First-principles data

r²SCAN gives RhInLi2F8 in P2_12_12, #18 a bulk modulus of 81 GPa.
r²SCAN predicts that AlZnIr2 in Fm-3m, #225 has a bulk modulus of 245 GPa.
r2SCAN+rVV10 gives BaSi7P10 in P1, #1 a bulk modulus of 62 GPa.
r²SCAN gives Ta8Ir8Cu3Ga3Sn5 in R3m a bulk modulus of 202 GPa.
r²SCAN predicts that UTh2Sm2O10 in R-3m, #166 has a bulk modulus of 184 GPa.
r2SCAN+rVV10 gives MgAl2Te2S2 in P-3m1 a bulk modulus of 32 GPa.
r2SCAN+rVV10 gives Ac2MgZrTe6 in P21/c a bulk modulus of 48 GPa.
r2SCAN+rVV10 gives NiBa3C6 in P6_3/m, #176 a bulk modulus of 49 GPa.
r2SCAN+rVV10 gives Y9In3N2 in P-3m1 a bulk modulus of 73 GPa.
r²SCAN gives Ta2Sc7N7 in I4/mmm, #139 a bulk modulus of 202 GPa.
r²SCAN predicts that CrFeSr2O8 in P-1, #2 has a bulk modulus of 62 GPa.
r2SCAN+rVV10 predicts that K6Li3Al3Sb2As4 in Ibam has a bulk modulus of 28 GPa.